At the DFT-HSE06 level, the (10-11) surface of AgSnBi (space group R-3m, No. 166) (slab thickness = 11.5 Å) shows a theoretical bandgap of 0.00 eV.
At the DFT-HSE06 level, K2Au4AsPSe8 (space group P222, No. 16) shows a theoretical bandgap of 1.36 eV.
According to HSEsol, the (100) surface of In2Sn5 (space group Immm, No. 71) (slab thickness = 8.4 Å) has a theoretical bandgap of 0.00 eV.
At the DFT-HSE06 level, the (11-20) surface of UHg2 (space group P6/mmm, No. 191) (slab thickness = 5.1 Å) shows a theoretical bandgap of 0.00 eV.
At the DFT-HSE06 level, Cs2RuO2Cl4 (space group I4/mmm, No. 139) shows a theoretical bandgap of 3.27 eV.
At the DFT-PBEsol level, Pd8Al (space group I4/mmm, No. 139) shows a theoretical bandgap of 0.00 eV.
At the DFT-HSE06 level, AgAsO3 (space group R-3) shows a theoretical bandgap of 2.04 eV.
According to DFT-r2SCAN, the (110) surface of CuSnSb2 (space group I-42d, No. 122) (slab thickness = 6.5 Å) has a theoretical bandgap of 0.00 eV.